Calculated properties

When NiYSi$_3$ (No. 65) is calculated with HSEsol, the enthalpy of formation is -0.80 eV atom⁻¹.